DFT results

We ran harmonic transition-state theory on r2SCAN+rVV10//rev-vdW-DF2 on *SiHF → *SiF + *H over Mo(110) (remark: the same calculation in rev-vdW-DF2 missed its lab check on barriers) and found that its base-10 logarithm of the forward reaction rate constant in s⁻¹ at 200 °C is 11.5, its base-10 logarithm of the forward reaction rate constant in s⁻¹ at 300 °C is 11.8, its base-10 logarithm of the forward reaction rate constant in s⁻¹ at 400 °C is 11.9 and its lg(k$_{rev}$/s⁻¹) at 300 °C, site-normalised, unit coverages is 7.9.
When *CH$_3$OH → *CH$_3$O + *H over Ni(111) is calculated with harmonic transition-state theory on RPBE//rev-vdW-DF2, the base-10 logarithm of the forward reaction rate constant in s⁻¹ at 200 °C is 3.8, the base-10 logarithm of the forward reaction rate constant in s⁻¹ at 300 °C is 5.4, the base-10 logarithm of the forward reaction rate constant in s⁻¹ at 400 °C is 6.6, the lg(k$_{rev}$/s⁻¹) at 300 °C, site-normalised, unit coverages is 3.0 and the reactive sticking coefficient at 300 °C (log10) is -10.9.
When CH$_3$CH$_2$C_ad → CH$_3$CHC_ad + H_ad on PtSi (011) (Si-terminated, axes b < a < c) is calculated with harmonic transition-state theory on optB88-vdW//rev-vdW-DF2 (remark: the same calculation in rev-vdW-DF2 missed its lab check on barriers; the surface itself rearranges), the base-10 logarithm of the forward reaction rate constant in s⁻¹ at 200 °C is 5.7, the base-10 logarithm of the forward reaction rate constant in s⁻¹ at 300 °C is 7.0, the base-10 logarithm of the forward reaction rate constant in s⁻¹ at 400 °C is 7.8 and the lg(k$_{rev}$/s⁻¹) at 300 °C, site-normalised, unit coverages is 3.5.
We ran harmonic transition-state theory on RPBE//rev-vdW-DF2 on the elementary step O$_3$* → O$_2$* + O* on O-covered Rh(111) with 9.9 preadsorbed O atoms per nm² (supercell area of 1.01 nm²) (remark: the layer rearranges into a higher form than its reference, and a lower one may exist; it may split as it lands; the saddle has no imaginary mode on a rigid slab; the search may have missed a lower arrangement of the layer) and found that its base-10 logarithm of the forward reaction rate constant in s⁻¹ at 200 °C is 11.2, its base-10 logarithm of the forward reaction rate constant in s⁻¹ at 300 °C is 11.4 and its base-10 logarithm of the forward reaction rate constant in s⁻¹ at 400 °C is 11.6.
When the step in which adsorbed CCH$_2$CH$_2$CCCH$_2$CHC and adsorbed O react to give adsorbed CCH$_2$CH$_2$CCCHCHC and adsorbed OH on Ru(0001) is calculated with harmonic transition-state theory on rev-vdW-DF2 (remark: this method missed its lab check on barriers), the log10 k$_{fwd}$ (s⁻¹ per site, unit coverages) at 200 °C is -2.4, the log10 k$_{fwd}$ (s⁻¹ per site, unit coverages) at 300 °C is 0.3, the log10 k$_{fwd}$ (s⁻¹ per site, unit coverages) at 400 °C is 2.1 and the lg(k$_{rev}$/s⁻¹) at 300 °C, site-normalised, unit coverages is 4.2.
When the reaction CH$_2$CCH* → CH$_2$C* + CH* on Ru/Si-terminated CsCl-type RuSi(110) is calculated with harmonic transition-state theory on RPBE//rev-vdW-DF2, the base-10 logarithm of the forward reaction rate constant in s⁻¹ at 200 °C is 3.5, the base-10 logarithm of the forward reaction rate constant in s⁻¹ at 300 °C is 5.2, the base-10 logarithm of the forward reaction rate constant in s⁻¹ at 400 °C is 6.4 and the lg(k$_{rev}$/s⁻¹) at 300 °C, site-normalised, unit coverages is 5.8.
When cyclo[C(CCH$_2$)CCHCHCH]_ads → cyclo[C(CCH)CCHCHCH]_ads + H_ads at the Al/Ni-terminated NiAl(110) surface is calculated with harmonic transition-state theory on r2SCAN+rVV10//rev-vdW-DF2 (remark: the same calculation in rev-vdW-DF2 missed its lab check on barriers), the base-10 logarithm of the forward reaction rate constant in s⁻¹ at 200 °C is 3.8, the base-10 logarithm of the forward reaction rate constant in s⁻¹ at 300 °C is 5.5, the base-10 logarithm of the forward reaction rate constant in s⁻¹ at 400 °C is 6.7 and the lg(k$_{rev}$/s⁻¹) at 300 °C, site-normalised, unit coverages is 5.3.
We ran harmonic transition-state theory on optB88-vdW//rev-vdW-DF2 on CHC* dissociation into CH* and C* on the Al/Co-terminated CoAl(110) surface (remark: the same calculation in rev-vdW-DF2 missed its lab check on barriers) and found that its base-10 logarithm of the forward reaction rate constant in s⁻¹ at 200 °C is -3.4, its base-10 logarithm of the forward reaction rate constant in s⁻¹ at 300 °C is -0.5, its base-10 logarithm of the forward reaction rate constant in s⁻¹ at 400 °C is 1.4 and its lg(k$_{rev}$/s⁻¹) at 300 °C, site-normalised, unit coverages is 0.6.